Within r2SCAN+rVV10, InAu2Bi (#59) is found to have a density of states within about 0.4 eV of the Fermi level of 0.367 states/eV per atom. Within HSE06+D3(BJ), a neutral Se interstitial in Pt2Se3 (C2/m) (30-atom cell) is found to have a density of states within about 0.4 eV of the Fermi level of 0.187 states/eV per atom. Ta5Ni (Cmmm) was studied in DFT-r2SCAN, where its density of states within about 0.4 eV of the Fermi level equals 1.015 states/eV per atom. Cu4GaGe (#12) was studied in DFT-PBEsol, where its density of states within about 0.4 eV of the Fermi level equals 0.228 states/eV per atom. D022 TaPd3 (I4/mmm) was studied in DFT-HSE06, where its density of states within about 0.4 eV of the Fermi level equals 0.278 states/eV per atom. Within DFT-HSE06, ZrTi3Ge3Si5 (#3) is found to have a density of states within about 0.4 eV of the Fermi level of 0.288 states/eV per atom. Within DFT-PBEsol, A15 Ti3Pd is found to have a density of states within about 0.4 eV of the Fermi level of 1.309 states/eV per atom. Neutral antisite palladium on the zinc sublattice (site 3 of 3) in La2PdZn4Ga3 (#115) (30-atom cell) was studied in DFT-HSE06, where its density of states within about 0.4 eV of the Fermi level equals 0.356 states/eV per atom. Within DFT-HSE06, Zn2Al3 (#164) is found to have a density of states within about 0.4 eV of the Fermi level of 0.315 states/eV per atom. Within DFT-HSE06, rhodium-site silver (next to 10 Ir and 2 Rh) in Ir5Rh3 (#65) (1 in 12) is found to have a density of states within about 0.4 eV of the Fermi level of 0.813 states/eV per atom. Y2Mn2Ga2B (#12) was studied in DFT-HSE06, where its density of states within about 0.4 eV of the Fermi level equals 0.359 states/eV per atom. Within DFT (LDA), RuCoGaSi (#216) is found to have a density of states within about 0.4 eV of the Fermi level of 0.455 states/eV per atom. Copper-site nickel (site 1 of 5) in AuCu5Sn3Bi3 (#156) (1 in 15) was studied in AM05, where its density of states within about 0.4 eV of the Fermi level equals 0.402 states/eV per atom. Within rSCAN, TiCuAl4 (#139) is found to have a density of states within about 0.4 eV of the Fermi level of 0.738 states/eV per atom. Within DFT-HSE06, a neutral palladium monovacancy (site 4 of 4) in Zr2Pd9Cu (#123) (24-atom cell) is found to have a density of states within about 0.4 eV of the Fermi level of 0.348 states/eV per atom. BaSr2Ca3 (#123) was studied in DFT-r2SCAN, where its density of states within about 0.4 eV of the Fermi level equals 1.410 states/eV per atom. Within r2SCAN+SOC, La4SbTe2Se (P2/m) is found to have a density of states within about 0.4 eV of the Fermi level of 0.556 states/eV per atom. Neutral antisite vanadium on the niobium sublattice (next to 4 Mo and 4 Nb) in Nb2VMo (#216) (32-atom cell) was studied in DFT-r2SCAN, where its density of states within about 0.4 eV of the Fermi level equals 1.187 states/eV per atom. A neutral In vacancy in Ir3InB (Pm-3m) (40-atom cell) was studied in DFT-HSE06, where its density of states within about 0.4 eV of the Fermi level equals 0.303 states/eV per atom. Within DFT-r2SCAN, neutral lithium in an interstitial position in ScWF6 (#225) (32-atom cell) is found to have a density of states within about 0.4 eV of the Fermi level of 0.909 states/eV per atom. Sb substituting for Sn (site 3 of 4) in Sn4Ge11Si (P3m1) (1 in 12) was studied in optPBE-vdW, where its density of states within about 0.4 eV of the Fermi level equals 0.192 states/eV per atom. A neutral Ga vacancy (4-fold site) in Sr2MgAg4Ga3 (P-4m2) (30-atom cell) was studied in DFT-r2SCAN, where its density of states within about 0.4 eV of the Fermi level equals 0.476 states/eV per atom. A neutral palladium monovacancy (site 2 of 5) in HfMnPd14 (#123) (32-atom cell) was studied in SOGGA, where its density of states within about 0.4 eV of the Fermi level equals 1.085 states/eV per atom, its spin polarisation near the Fermi level equals -0.20 %, its net spin moment of the cell equals 9.591 μB and its largest spin moment on one atom equals 3.802 μB. Experimentally, UAs (Fm-3m) has an ordered moment of 2.24 μB (NaCl type, for U, extrapolated to 0 K, neutron diffraction). UAs (Fm-3m) was studied in DFT (LDA), where its density of states within about 0.4 eV of the Fermi level equals 3.040 states/eV per atom, its spin polarisation near the Fermi level equals 69.22 % and its largest spin moment on one atom equals 1.747 μB.